Y-substituted rutile TiO$_{2}$ (8-f.u. supercell, 2 Y_Ti, 1 oxygen vacancy), lowest arrangement found, (110) film clamped to the lattice of SnO2, space group Imm2, the ideal rutile cell's axes a ≤ b by DFT-LDA (remark: not checked against measurements; for one orientation of the dopants; the film keeps a shear from its dopants' order) => a-axis length 4.675 Å, b-axis length 4.675 Å, c lattice parameter 3.197 Å
amorphous In-Ga-Zn oxide (In:Ga:Zn = 1:4:1), In atom (bonded to 5 O at 2.07 to 2.17 Å), defect-free, quenched sample 5 by LAK on r2SCAN geometries (remark: such values missed their lab check, which had only other elements; a learned potential made the glass) => quadrupole coupling constant C_Q of ¹¹⁵In -200 MHz
ordered Hf$_{0.5}$Zr$_{0.5}$O$_{2}$ [Pc], C$_\text{O}$–C$_\text{O}$ center, polar orthorhombic phase, Hf and Zr in alternate (001) planes, charge +4, at a 4-fold site of O, C1 symmetry, local vibrational mode: the highest of 4, shared by the defect's C and C by RPBE at r2SCAN's lattice (remark: its lab check passed, but had no case like this; the structure may be metastable in r2SCAN) => harmonic vibrational frequency 1473 1/cm
(01-12)-oriented InF$_{3}$ surface, reaction In* + F* + Hdmae(g) → In(dmae)* + HF(g) (dmae = 2-dimethylaminoethoxide) at a top In atom (originally bonded to 6 F), 1.17 nm^2 surface supercell by rev-vdW-DF2//r2SCAN+rVV10 (remark: not checked against measurements) => reaction energy of ligand uptake -0.79 eV